rMS-RPBEl gives Fe (Fm-3m) (remark: doubtful) a largest local spin magnetic moment μ_spin of 2.734 μ_B. When Fe (fcc, Fm-3m) is measured, the ordered moment is 0.7 μB (for Fe, metastable fcc phase). PBEsol gives Tl2PdCl6 (Fm-3m) a Poisson's ratio (Voigt–Reuss–Hill average) of 0.308, a vL (polycrystal) of 2.508 km/s, a speed of sound (shear waves, polycrystal) of 1.322 km/s and an elastic Debye temperature θD of 150.9 K. r²SCAN gives P substituting for O (site 4 of 4) in Cu2InGaO4 (Imm2) (1 in 16) a lattice parameter a of 3.174 Å, a b of 23.36 Å, a c of 5.504 Å, an average distance from the impurity site to the 4 nearest atoms of 2.281 Å and a relative change in volume per atom of 4.049 %. optB88-vdW gives an ultrathin sheet of Mo3Nb2S7Se3 (Cm) (1-layer) (remark: doubtful) an ionization potential (IP) of 6.18 eV. r²SCAN gives an Y atom occupying a Ru lattice site (Y_Ru) in Ru2B3 (P6_3/mmc) (6.25% Y substitution) a mean density of states in a window of roughly ±0.4 eV centred on EF of 0.236 states/eV per atom. HSE06 predicts that a neutral La vacancy (V_La) in BiLaO3 (P2_1/c) (simulation box of 40 atoms) has a calculated energy of the lowest unoccupied state relative to the highest occupied state of 1.048 eV, a net spin magnetic moment per cell of 1 μ_B and a largest local spin magnetic moment μ_spin of 0.243 μ_B. HSE06 gives the (110) surface of TaPtAl (F-43m) (19.1 Å film) a calculated bandgap of 0.00 eV. r²SCAN gives a neutral Al vacancy (V_Al) in Al2Zr2Si2C5 (R-3m) (simulation box of 33 atoms) a mean density of states in a window of roughly ±0.4 eV centred on EF of 0.225 states/eV per atom.